Q: What does r2SCAN+rVV10 give for a 2-atom indium cluster adsorbed on the hydrogen-passivated 4H-SiC(0001) surface (one H per outermost Si) (most stable flat-lying geometry)?
A: The shortest In-In distance within the cluster is 3.01 Å, the shortest distance to a surface H atom is 2.37 Å, the net Bader charge on the cluster is 0.11 e, the net Hirshfeld spin moment on the cluster is 1.8 μB and the adhesion energy against the free cluster frozen in this shape (positive if bound) is 0.52 eV.